First-principles data

NbW2MoSe8 [P-6m2], -4.5% biaxial strain in the (0001) plane by PW91 → DOS within ~0.4 eV of E_F 0.263 states/eV per atom
Ta₃NbCo₈ [R3m, #160], ferromagnetic by PBE → DOS within ~0.4 eV of E_F 1.428 states/eV per atom, degree of spin polarisation around E_F -4.93 %, largest single-site spin moment (m_max) 0.170 μB